DFT results

According to r2SCAN+U, LiFeSi2O6 clinopyroxene (P21/c, no. 14) has an isochoric specific heat at 298 K of 0.763 J/(g K).
At the r2SCAN level, rhombohedral Zn3Ga2Se6 (R3, no. 146) (T = 300 K) shows a lattice thermal conductivity (a) of 5.7 W/(m K), a lattice thermal conductivity (b) of 5.7 W/(m K) and a lattice thermal conductivity (c) of 6.7 W/(m K).
According to r2SCAN, rhombohedral HfTiN2 (R-3m, no. 166) has an electron phonon coupling lambda of 0.79, a three lowest branches share of lambda of 38 %, a superconducting temperature of 11 K, a superconducting temperature anisotropic of 11 K, a superconducting temperature by McMillan's formula of 12 K and a superconducting temperature by Allen and Dynes formula of 12 K.
At the r2SCAN + SOC level, hexagonal AuInS2 (P63/mmc, no. 194) (remark: The undoped crystal's own electrons and holes change the coefficient by 10 μV/K or more up to 10¹⁸ per cm³ at 900 K, and the second set's often at heavier doping and lower temperature too. Those values hang on the gap, and on giving electrons and holes the same relaxation time. r2SCAN usually makes a gap too narrow. HSE06 gives these bands a gap of 1.82 eV) shows a undoped Seebeck coefficient (900 K) of -308 μV/K.
At the r2SCAN level, monoclinic Cs2NaCo(CN)6 (P21/c, no. 14) shows a mean phonon frequency (Cs) of 45 cm-1, a mean phonon frequency (Na) of 183 cm-1, a mean phonon frequency (Co) of 341 cm-1, a mean phonon frequency (C) of 732 cm-1 and a mean phonon frequency (N) of 503 cm-1.
At the r2SCAN+U level, monoclinic Sr2NiTeO6 (P21/c, no. 14) (T = 300 K) shows a lattice thermal conductivity of 2.3 W/(m K), an isotopically pure lattice thermal conductivity of 2.3 W/(m K), a lattice thermal conductivity in 100 nm grains of 2.0 W/(m K), a lattice thermal diffusivity of 0.87 mm²/s, an isochoric heat capacity of 2.66 MJ/(m³ K) and a heat capacity weighted anharmonic linewidth percent of frequency of 3.0.
According to r2SCAN + SOC, conduction-band electrons in tetragonal PrBi2O4Cl (P4/mmm, no. 123) has a Seebeck coefficient at 300 K (doping 1e+18 per cm³) of -358 μV/K, a Seebeck coefficient at 300 K (doping 1e+19 per cm³) of -172 μV/K and a Seebeck coefficient at 300 K (doping 1e+20 per cm³) of -51 μV/K.
At the r2SCAN + SOC level, tetragonal Er2MgGe2 (P4/mbm, no. 127) (remark: The undoped crystal's own electrons and holes change the coefficient by 10 μV/K or more up to 10²¹ per cm³ at 300 K, up to 10²¹ at 600 K and up to 10²¹ at 900 K, and the second set's often at heavier doping and lower temperature too. Those values hang on the overlap, and on giving electrons and holes the same relaxation time. r2SCAN can close a real gap. In the DFT code and without spin-orbit coupling, HSE06 gives these bands no gap) shows a undoped carriers of each sign (300 K) of 1e+21 per cm³, a undoped carriers of each sign (600 K) of 1.1e+21 per cm³ and a undoped carriers of each sign (900 K) of 1.2e+21 per cm³.
At the r2SCAN + SOC level, conduction-band electrons in triclinic Mg(H2PO4)2·4H2O (P-1, no. 2) shows a Seebeck coefficient at 600 K (doping 1e+18 per cm³) of -495 μV/K, a Seebeck coefficient at 600 K (doping 1e+19 per cm³) of -299 μV/K and a Seebeck coefficient at 600 K (doping 1e+20 per cm³) of -125 μV/K.
At the r2SCAN + SOC level, p-type transport in orthorhombic Ba3GeS5 (Pnma, no. 62) shows a Seebeck coefficient at 600 K (doping 1e+18 per cm³) of 727 μV/K, a Seebeck coefficient at 600 K (doping 1e+19 per cm³) of 529 μV/K, a Seebeck coefficient at 600 K (doping 1e+20 per cm³) of 332 μV/K and a Seebeck coefficient at 600 K (doping 1e+21 per cm³) of 141 μV/K.
According to r2SCAN, orthorhombic CdP2 (Pna21, no. 33) has a mean linear thermal expansion at 300 K of 6.7 ppm/K, a mean linear thermal expansion from 300 to 1000 K of 7.6 ppm/K, a fully quasi harmonic thermal expansion at 300 K of 6.9 ppm/K, a mean Gruneisen parameter at 300 K of 0.79, a thermal pressure at 300 K of 1.2 MPa/K and a zero point swelling of 0.49 % of volume.
According to r2SCAN, tetragonal Y2IrAl4Ge2 (I4/mmm, no. 139) has a plasma energy (a) of 3.7 eV and a plasma energy (c) of 1.8 eV.